Computed values

Sr4MgFe3O12 (100) [Im-3m], top layer O, then Sr4O2; r²SCAN; work function 3.60 eV